Simulation summary

[DFT-r2SCAN] monoclinic ZrO₂ (No. 14), F-Ga pair (F_O–Ga_Zr), charge state -2, at the O site coordinated by 3 Zr at 2.05–2.16 Å (remark: such values missed their lab check): initial-state O 1s core-level binding-energy shift relative to the perfect crystal (single atom 3.5 Å from the defect center, lower value of the 2 inequivalent sites at that distance) = -0.49 eV, O 1s BE shift vs. defect-free bulk in the initial-state approximation (single atom 3.5 Å from the defect centre, higher-valued of 2 environments at this distance) = -0.31 eV, initial-state O 1s core-level binding-energy shift relative to the perfect crystal (single atom 3.6 Å from the defect center, lower value of the 2 inequivalent sites at that distance) = -0.34 eV, initial-state ΔEB(O 1s) w.r.t. perfect crystal (avg. of 2 atoms at r = 3.6 Å from defect center, higher-valued of 2 site types at this r) = -0.21 eV